compound  space group  functional  formation enthalpy [eV atom⁻¹]
MgPo$_{6}$Te$_{2}$  #129  r²SCAN  -0.18
CsNa2Ag3P2  R-3m  optB86b-vdW  -0.31